formula & symmetry & system & theory & remark & substitution energy E$_{sub}$ [eV] \\
\hline
ZnBa$_{2}$O$_{3}$ & C2/c, monoclinic & As substitutional on O (site 1 of 4), 1/12 substitution & vdW-DF & - & 5.1 \\
BaSi$_{2}$ (barium silicide) & P4$_{3}$32, cubic & Y substitutional on Ba, 1/8 substitution & SevenNet-0 (machine-learned potential) & - & 0.1 \\
Ag$_{3}$Yb$_{5}$ & Fmmm, orthorhombic & Y substitutional on Yb (9-fold site), 1/20 substitution & HSE & doubtful: it includes the strain energy of another functional's geometry & 0.1 \\
Si$_{2}$GeSn & I2$_{1}$2$_{1}$2$_{1}$, orthorhombic & Pb substitutional on Si (next to 2 Ge and 2 Si), 1/16 substitution & r²SCAN & - & 0.6 \\
ZnO (zinc monoxide) & - & P substitutional on Zn, 1/24 substitution & r²SCAN & - & 2.7 \\
Sc$_{2}$H$_{2}$ClBr$_{3}$ & P3m1, trigonal & Te substitutional on Br (site 3 of 3), 1/12 substitution & MACE-MPA-0+D3(BJ) (machine-learned potential) & - & 2.4 \\
BiSc$_{4}$S$_{2}$ & P2$_{1}$/m, monoclinic & Pb substitutional on Bi, 1/4 substitution & GGA-PBEsol & - & 0.5 \\
Al$_{5}$GaN$_{3}$P$_{3}$ & P3m1, trigonal & Sn substitutional on P (next to 4 Al), 1/12 substitution & SOGGA11 & doubtful & 3.0 \\
AlInMgTe$_{4}$ & I-4, tetragonal & Ti substitutional on In, 1/5 substitution & DFT-LDA & doubtful: it includes the strain energy of another functional's geometry & 0.4 \\
InSrB$_{2}$O$_{6}$ & R-3, rhombohedral & Si substitutional on B, 1/8 substitution & r²SCAN & - & -1.8 \\
PdTi$_{2}$Si$_{2}$ & C2/m, monoclinic & Sn substitutional on Si (next to 3 Pd, 1 Si and 5 Ti), 1/12 substitution & PET-MAD-S 1.6 (machine-learned potential) & - & 1.9 \\
MoTi$_{2}$C$_{2}$Si & P6$_{3}$mc, hexagonal & Zr substitutional on Ti (3-fold site), 1/16 substitution & PET-MAD-S 1.6 (machine-learned potential) & - & 0.2 \\